{"formula": "F-covered amorphous SiO2 (4.1 F atoms/nm²)", "case": "etch step (*O)2SiF2 + CF3(g) → (*O)SiF2• + *OCF3 (CF3• breaking the Si-O back bond, from the O side; once the site has reacted with 1 HF), at a site where one Si atom starts bonded to F at 1.56, F at 1.57, O at 1.60, O at 1.60 Å, 1.45 nm² cell", "xc": "RPBE//r2SCAN+rVV10", "remark": "r2SCAN+rVV10 missed its lab check on barriers; one patch of a glass that a learned potential made; one site of one small amorphous model; semilocal DFT tends to lower or remove radicals' barriers; the surface is metastable, as it has a lower form", "activation barrier (from the adsorbed state) [eV]": 3.68, "reverse barrier [eV]": 2.32, "overall barrier (largest rise from any state to a later one) [eV]": 3.94}